Simulation summary

Task: estimate the HSE06 hybrid DFT result for bcc Ta (+1% biaxial strain in the (111) plane).
Answer: calculated VBM–CBM gap 0.00 eV
In the lab, unstrained Ta (Im-3m) shows a band gap of 0 eV (a metal, no gap).

Task: estimate the DFT (PBEsol) result for RhCoNb6 [#115].
Answer: calculated density 9.209 g/cm^3, average nearest-neighbour interatomic distance 2.595 Å, a-axis lattice constant 5.062 Å, lattice constant c 10.13 Å and mean first-shell distance at the Nb site 2.890 Å

Task: estimate the PET-MAD-S 1.6 (machine-learned potential) result for Ge4SSe2Te [#119].
Answer: softest optical mode frequency at q = 0 (negative if unstable) -155.7 cm-1

Task: estimate the PET-OMat-S (machine-learned potential) result for IrNi5Cu4 [P4/mmm].
Answer: Voigt–Reuss–Hill shear modulus 77.99 GPa, Young's modulus (Voigt–Reuss–Hill average) 205.7 GPa, elastic stiffness coefficient c11 305.5 GPa, elastic stiffness coefficient c12 112.1 GPa, elastic stiffness coefficient c13 164.5 GPa and elastic stiffness coefficient c33 214.2 GPa

Task: estimate the DFT-LDA result for SrB2O3F2 [#157].
Answer: effective mass of electrons 0.50 m₀

Q: What does DFT (PBEsol) give for FeNi3S4 [P-43m] (+1% biaxial strain in the (001) plane)?
A: The calculated VBM–CBM gap is 0.00 eV.

Q: What does PBEsol+SOC give for BiTe [#225] (-0.75% biaxial strain in the (001) plane)?
A: The density of states within about 0.2 eV of the Fermi energy is 0.561 states/eV per atom and the average Fermi velocity is 10.65 10⁵ m/s.

Q: What does DFT-LDA give for Os2Np [#227]?
A: The isotropic aggregate V_S is 1.369 km s⁻¹ and the θ_D^el is 180.8 K.

Q: What does r2SCAN meta-GGA give for AgPt2Mg4 [#166] (-0.8% biaxial strain in the (0001) plane)?
A: The mean atomic volume is 17.8 Å3/atom.

Task: estimate the DD-r2SCANH result for C2H6Br5SeTa [Cmc21] (-0.8% biaxial strain in the (100) plane).
Answer: calculated minimum direct energy gap 3.953 eV

Task: estimate the SCAN result for Bi2Ba5O2 [#123].
Answer: E_form -1.89 eV/atom

Task: estimate the TASK result for Zn3BeTe3S [#160].
Answer: calculated minimum direct energy gap 2.718 eV

Task: estimate the PET-OMAD-S (machine-learned potential) result for Sn2NbTaZrHf [#39].
Answer: Voigt–Reuss–Hill shear modulus 34.01 GPa, Young's modulus (Voigt–Reuss–Hill average) 93.72 GPa, largest normal-mode wavenumber at the simulation cell's Brillouin-zone center 239.7 cm-1, energy per atom referenced to the C2 atomic arrangement 0.537 meV/atom, Poisson's ratio (Voigt–Reuss–Hill average) 0.378 and longitudinal wave velocity of the polycrystalline aggregate 4.058 km s⁻¹

Task: estimate the r2SCAN meta-GGA result for Ge5SSe2Te2 [#166] (at 1 GPa).
Answer: relative volume change -1.618 %

Task: estimate the r2SCAN meta-GGA result for layered perovskite Nb2Sr2O7 [#36] (-2% uniaxial strain along [100]).
Answer: first-shell Sr bond distance (max.) 3.130 Å and average lateral strain 0.851 %

Q: What does HSE06 hybrid DFT give for Fe2ScY5O2 [#38] (remark: doubtful: the cell isn't fully relaxed)?
A: The E_form is -1.16 eV/atom.

Task: estimate the r2SCAN meta-GGA result for fcc Ir [Fm-3m] (+3% shear strain between [110] and [001]).
Answer: calculated VBM–CBM gap 0.00 eV
As measured, unstrained Ir (fcc, Fm-3m) has a band gap of 0 eV (a metal, no gap).

Q: What does rev-vdW-DF2 give for Ge3PbC6 [#160]?
A: The E_form is 0.84 eV/atom.

Task: estimate the MS2 result for NbBaSbO6 [#149].
Answer: mean atomic volume 15.8 Å3/atom

Task: estimate the r2SCAN meta-GGA result for Y2LaCaTe4 [#10].
Answer: density of states within about 0.2 eV of the Fermi energy 0.526 states/eV per atom

Q: What does r2SCAN+D3(BJ) give for Se [C2/c] (+1% biaxial strain in the (001) plane)?
A: The effective mass of electrons is 0.78 m₀.

Q: What does HSE06 hybrid DFT give for Pb4BeSSe4 [#87]?
A: The calculated VBM–CBM gap is 1.20 eV.

Task: estimate the DFT (PBEsol) result for Mn3Ni5 [#139].
Answer: calculated VBM–CBM gap 0.00 eV

Q: What does SevenNet-0 (machine-learned potential) give for CdNi5 [Cmmm]?
A: The K_0 is 148 GPa.